DFT results

formula; space group; system; functional; remark; result; experiment
W_i (intralayer) in free-standing monolayer 2H-WS2; -; -; HSE06; "the same atoms are lower as another defect; such values missed their lab check"; "ε(+/0) − Ev 0.17 eV; Ec − ε(+/0) 2.19 eV; vacuum-aligned ε(+1/0) -5.94 eV; ε(0/-) − Ev 2.47 eV; Ec − ε(0/-) -0.11 eV; vacuum-aligned ε(0/-1) -3.64 eV"; -
wurtzite CdS; P63mc; Cr on Cd's site; HSE06; "less sure for a partly filled d or f shell; this method missed its lab check"; "ε(+/0) − Ev 0.83 eV; Ec − ε(+/0) 1.40 eV"; CdS (P63mc): defect level above the valence band = 1.47 eV (for Cr, donor (0/+), substitutional on cation site)
monoclinic ZrO2; P21/c; Ru on Zr's site, in its lowest form at each charge; HSE06; not checked against measurements; "ε(+/0) − Ev 1.90 eV; linear pressure coefficient of ε(+1/0) − E_VBM -1 meV/GPa; pressure derivative of the (+1/0) level depth below the conduction-band minimum -3 meV/GPa"; -
O on Sb's site in free-standing monolayer antimonene (buckled honeycomb); -; -; rev-vdW-DF2; such values missed their lab check; "ε(+/0) − Ev -0.10 eV; Ec − ε(+/0) 1.32 eV; vacuum-aligned ε(+1/0) -5.06 eV; ε(0/-) − Ev 0.91 eV; Ec − ε(0/-) 0.31 eV; vacuum-aligned ε(0/-1) -4.04 eV"; -
ordered Hf0.5Zr0.5O2; No. 2; point defect N_O, ordered alloy, 2i site coordinated by 1 Hf, 2 Zr and 1 O, mean distance 2.20 Å; HSE06; "an unsure finite-size correction; the host's gap may be too narrow; not checked against measurements"; "ε(5+/4+) − Ev 0.81 eV; Ec − ε(5+/4+) 4.64 eV"; -
4H-silicon carbide; No. 186; V_C–Cl_C pair, hexagonal–hexagonal C site pair, spin magnetic moment per defect of 0 μB at charge +1 and 1 μB at charge 0; HSE06; -; "ε(+/0) − Ev 2.55 eV; Ec − ε(+/0) 0.59 eV"; -
ordered Sc0.125Al0.875N; No. 8; point defect La_Al, ordered alloy, Wyckoff position 2a, coordinated by 4 N at an average distance of 1.91 Å; r²SCAN with HSE06 band edges + a polaron self-interaction correction; "less sure for a partly filled d or f shell; the host's gap may be too narrow"; "ε(+/0) − Ev 0.82 eV; Ec − ε(+/0) 4.53 eV"; -
YAG (YAG); No. 230; point defect In_Y; r²SCAN with HSE06 band edges + a polaron self-interaction correction; the host's gap may be too narrow; "ε(+/0) − Ev 0.95 eV; Ec − ε(+/0) 5.31 eV"; -
InSe (monolayer, freestanding) with CH in place of one selenium atom; -; -; rev-vdW-DF2; such values missed their lab check; "ε(+/0) − Ev 0.01 eV; Ec − ε(+/0) 1.45 eV; vacuum-aligned ε(+1/0) -6.14 eV; ε(0/-) − Ev 0.51 eV; Ec − ε(0/-) 0.95 eV; vacuum-aligned ε(0/-1) -5.64 eV"; -
cubic diamond (carbon); -; point defect H_C; r²SCAN with HSE06 band edges; "the host's gap may be too narrow; this method missed its lab check"; "ε(+/0) − Ev 0.69 eV; Ec − ε(+/0) 4.61 eV; ε(0/-) − Ev 2.52 eV; Ec − ε(0/-) 2.77 eV"; -
cubic boron arsenide; No. 216; point defect H_As; G0W0 from r²SCAN + r²SCAN relaxation energies; "a lower state may be missing; not converged with the cell's size; not checked against measurements"; ε(0/-) − Ev 1.43 eV; -
In substituting for Se in free-standing monolayer 2H-MoSe2; -; -; r²SCAN+rVV10; such values missed their lab check; "ε(+/0) − Ev 0.36 eV; Ec − ε(+/0) 1.21 eV; vacuum-aligned ε(+1/0) -5.22 eV; ε(0/-) − Ev 1.25 eV; Ec − ε(0/-) 0.32 eV; vacuum-aligned ε(0/-1) -4.33 eV"; -
ZrSiO4; I41/amd; interstitial W; HSE06; "a lower state may be missing; spin-orbit coupling matters here, and is left out; less sure for a partly filled d or f shell; a charge may not be stable; the host's gap may be too narrow; this method missed its lab check"; "ε(+/0) − Ev 5.12 eV; Ec − ε(+/0) 1.33 eV; ε(0/-) − Ev 5.28 eV; Ec − ε(0/-) 1.17 eV; ε(-/2-) − Ev 5.34 eV; Ec − ε(-/2-) 1.11 eV"; -
2H-molybdenum disulphide; -; point defect Mn_Mo; r²SCAN+rVV10 with HSE06 band edges; "a lower state may be missing; less sure for a partly filled d or f shell; this method missed its lab check"; "ε(+/0) − Ev 0.23 eV; Ec − ε(+/0) 1.24 eV"; -
rutile tin dioxide; -; point defect Pt_i; G0W0 from r²SCAN + r²SCAN relaxation energies; "a lower state may be missing; spin-orbit coupling matters here, and is left out; less sure for a partly filled d or f shell; an unsure finite-size correction; a charge may not be stable; the host's gap may be too narrow; a doubtful quasiparticle; not converged with the cell's size; not checked against measurements"; ε(4+/3+) − Ev 1.59 eV; -
gallium nitride (GaN); -; point defect Sr_Ga, lowest-energy configuration for each charge state; HSE06; not checked against measurements; "ε(0/-) − Ev 0.78 eV; linear pressure coefficient of ε(0/-1) − E_VBM 1 meV/GPa; pressure derivative of the (0/-1) level depth below the conduction-band minimum 37 meV/GPa"; -
ordered PbZr0.5Ti0.5O3; No. 160; point defect Ru_i; DD-RSH-CAM; "a lower state may be missing; less sure for a partly filled d or f shell; this method missed its lab check"; "ε(5+/4+) − Ev 0.84 eV; Ec − ε(5+/4+) 3.55 eV; ε(4+/3+) − Ev 1.50 eV; Ec − ε(4+/3+) 2.88 eV; ε(3+/2+) − Ev 1.75 eV; Ec − ε(3+/2+) 2.63 eV"; -
aluminum nitride (AlN); -; point defect Li_i; HSE06 + a hydrogenic model with r²SCAN's band mass; "a lower state may be missing; the host's gap may be too narrow; this method missed its lab check"; "ε(+/0) − Ev 5.53 eV; Ec − ε(+/0) 0.06 eV"; -
LiNbO3-type lithium tantalate; -; point defect Ti_Ta; r²SCAN with HSE06 band edges; "less sure for a partly filled d or f shell; the host's gap is unsure; this method missed its lab check"; "ε(3+/2+) − Ev 1.01 eV; Ec − ε(3+/2+) 4.43 eV; ε(-/2-) − Ev 4.90 eV; Ec − ε(-/2-) 0.54 eV"; -
N-doped amorphous In-Zn-O (one N_O, In:Zn = 1:3); -; at an O site with original bond lengths of 1.95, 1.99 and 2.04 Å (Zn–O) and 2.08 Å (In–O); r²SCAN; "a learned potential made the glass; not checked against measurements, and a related check on crystals missed; one site in one model; may include the glass's own relaxation"; ε(+/-) − Ev 0.60 eV; -
hexagonal molybdenum ditelluride; -; point defect Cu_i; DD-RSH-CAM; "a lower state may be missing; a less sure level; not converged with the cell's size; less sure for a partly filled d or f shell; this method missed its lab check"; "ε(+/0) − Ev 0.89 eV; Ec − ε(+/0) 0.25 eV"; -
O_i in a-In-Ga-O (In:Ga = 3:1); -; peroxide site, bond lengths at q = 0: O(1)–Ga 1.96 Å, O(1)–In 2.20 Å, O(2)–Ga 1.88 Å, O(2)–In 2.56 Å; HSE06; "a learned potential made the glass; not checked against measurements, and a related check on crystals missed; one site in one model"; ε(0/2-) − Ev 1.61 eV; -
monoclinic hafnia; No. 14; point defect Ag_Hf, total magnetization (μB): 1 for q = -2, 0 for q = -3; DD-r²SCAN; -; "ε(2-/3-) − Ev 3.42 eV; Ec − ε(2-/3-) 3.16 eV"; -
single interstitial Zn atom in a-Al2SiO5; -; mean over the most stable site of each cell; HSE06 on r²SCAN geometries; "not checked against measurements; a learned potential made the glass"; ε(2+/0) − Ev 3.67 eV; -
beta-gallium(III) oxide; No. 12; point defect Mn_Ga, 6-fold O-coordinated Ga site, mean distance 2.00 Å, total magnetic moment 3 μB for q = +1 and 4 μB for q = 0; HSE06; -; "ε(+/0) − Ev 2.12 eV; Ec − ε(+/0) 2.09 eV"; -
vacant selenium site in free-standing monolayer WSe2 (2H polytype) with both in-plane lattice constants expanded by 2%; -; -; dielectric-dependent range-separated hybrid r²SCAN; such values missed their lab check; "ε(0/-) − Ev 1.88 eV; Ec − ε(0/-) 0.41 eV; vacuum-aligned ε(0/-1) -3.96 eV"; -
silicon (Si); -; point defect Mn_Si, lowest-energy configuration for each charge state; DD-r²SCAN; -; "ε(+/0) − Ev 0.29 eV; linear pressure coefficient of ε(+1/0) − E_VBM -3 meV/GPa; pressure derivative of the (+1/0) level depth below the conduction-band minimum -14 meV/GPa"; Si (Fd-3m): defect level above the valence band = 0.39 eV (for Mn, substitutional Mn, single donor (0/+))
Al7BN8; No. 8; point defect Mg_i, chemically ordered alloy; G0W0 from r²SCAN + r²SCAN relaxation energies; "a lower state may be missing; the guest may have taken a host atom's site; the carriers may be the host's own; the host's gap may be too narrow; not converged with the cell's size; not checked against measurements"; "ε(2+/+) − Ev 3.33 eV; ε(+/0) − Ev 3.31 eV"; -
a vacancy of Se beside a vacancy of Se across the layer in free-standing monolayer GeSe (puckered); -; -; HSE06; "the same atoms are lower as another defect; such values missed their lab check"; "ε(+/0) − Ev 0.15 eV; Ec − ε(+/0) 1.76 eV; vacuum-aligned ε(+1/0) -4.97 eV; ε(0/-) − Ev 1.43 eV; Ec − ε(0/-) 0.47 eV; vacuum-aligned ε(0/-1) -3.68 eV"; -
C on B's site beside C on N's site in free-standing monolayer h-BN; -; -; r²SCAN+rVV10+SOC; such values missed their lab check; "ε(+/0) − Ev -0.35 eV; vacuum-aligned ε(+1/0) -6.39 eV"; -
cubic STO; -; point defect Mg_i; DD-RSH-CAM; "a lower state may be missing; this method missed its lab check"; "ε(2+/+) − Ev 4.19 eV; Ec − ε(2+/+) 0.08 eV"; -
cadmoselite (cadmium selenide); -; point defect Mg_i; r²SCAN+rVV10 with HSE06 band edges + a hydrogenic model with r²SCAN's band mass; "a lower state may be missing; spin-orbit coupling matters here, and is left out"; "ε(2+/+) − Ev 1.52 eV; Ec − ε(2+/+) 0.07 eV; ε(+/0) − Ev 1.57 eV; Ec − ε(+/0) 0.02 eV"; -